Simulation summary

gas-phase dissociative electron attachment e⁻ + Si(nPr)(OMe) → Si(OMe) + nPr⁻
functional: r²SCAN-D4//ωB97X-D3(BJ)
remark: not checked against measurements
thermochemical threshold energy at 0 K: 2.92 eV

gas-phase dissociative electron attachment e⁻ + BH(NMe3) → B(NMe3) + H⁻
functional: ωB97M-V//ωB97X-D3(BJ)
remark: not checked against measurements; a ground state's spin is unsure
thermochemical threshold energy at 0 K: 2.93 eV

dissociative attachment of a free electron to SnCl2(CO) (gas phase, products SnCl(CO)⁻ and Cl)
functional: CCSD(T)//ωB97X-D3(BJ)
remark: not checked against measurements
thermochemical threshold energy at 0 K: 2.44 eV

reaction MoSF2(g) + e⁻ → MoF2(g) + S⁻(g)
functional: CCSD(T)//ωB97X-D3(BJ)
remark: not checked against measurements; some of this molecule's thresholds have a large triples correction
thermochemical threshold energy at 0 K: 2.67 eV

gas-phase dissociative ionization e⁻ + AlMe(OH)2 → Al(OH)2 + CH3⁺ + 2 e⁻
functional: PBE0-D3(BJ)//ωB97X-D3(BJ)
remark: not checked against measurements
thermochemical threshold energy at 0 K: 13.44 eV

gas-phase dissociative electron attachment e⁻ + GeEt2Cl2 → GeEtCl2⁻ + C2H5
functional: PBE0-D3(BJ)//ωB97X-D3(BJ)
remark: not checked against measurements
thermochemical threshold energy at 0 K: 0.36 eV

gas-phase dissociative ionization e⁻ + GeMe3(SMe) → GeMe2(SMe) + CH3⁺ + 2 e⁻
functional: B2GP-PLYP-D3(BJ)//ωB97X-D3(BJ)
remark: not checked against measurements
thermochemical threshold energy at 0 K: 13.05 eV

the gas-phase dissociative ionization e⁻ + MoCpCl → MoCp + Cl⁺ + 2 e⁻
functional: PBE0-D3(BJ)//ωB97X-D3(BJ)
remark: not checked against measurements
thermochemical threshold energy at 0 K: 18.25 eV

the gas-phase dissociative ionization e⁻ + ZrCl3(OAc) → ZrCl3⁺ + OAc + 2 e⁻
functional: PBE0-D3(BJ)//ωB97X-D3(BJ)
remark: not checked against measurements
thermochemical threshold energy at 0 K: 12.92 eV

reaction InHI(g) + e⁻ → InH(g) + I⁻(g)
functional: PBE0-D3(BJ)//ωB97X-D3(BJ)
remark: not checked against measurements
thermochemical threshold energy at 0 K: -1.23 eV

gas-phase ion-pair formation e⁻ + BCl(NMe3) → B(NMe3)⁺ + Cl⁻ + e⁻
functional: CCSD(T)//ωB97X-D3(BJ)
remark: not checked against measurements
thermochemical threshold energy at 0 K: 6.43 eV

electron-induced heterolytic dissociation CF3CO → CF3⁻ + CO⁺ in the gas phase, parent molecule: trifluoroacetyl radical
functional: CCSD(T)//ωB97X-D3(BJ)
remark: not checked against measurements
thermochemical threshold energy at 0 K: 12.44 eV